Ta2N (space group P-31m), B trapped at a vacancy of N, the lowest of the inequivalent N sites, B next to 6 Ta by RPBE on rescaled r²SCAN geometries (remark: not checked against measurements; the lowest interstitial has a host atom off its site, which may take a high barrier to reach; in the undisturbed crystal it would dissolve less, bind to vacancies more strongly and perhaps move faster) → interstitial B–vacancy binding energy without zero-point correction (positive = attractive) 2.05 eV, B–vacancy binding energy (relative to interstitial B, positive for attraction, with r2SCAN ZPE correction) 2.05 eV
tetragonal MoSi2 (space group I4/mmm, #139), B bound to the Si vacancy, B with 5 Si and 5 Mo neighbors by r²SCAN+rVV10 on rescaled r²SCAN geometries (remark: not checked against measurements) → interstitial B–vacancy binding energy without zero-point correction (positive = attractive) 2.92 eV, B–vacancy binding energy (relative to interstitial B, positive for attraction, with r2SCAN ZPE correction) 2.98 eV
hexagonal Ti2AlN (space group P63/mmc, #194), B bound to the N vacancy, B in 6-fold Ti coordination by DFT (r2SCAN) (remark: not checked against measurements) → interstitial B–vacancy binding energy without zero-point correction (positive = attractive) 2.83 eV, vacancy trapping energy of interstitial boron with zero-point correction (positive when trapping is favorable) 2.79 eV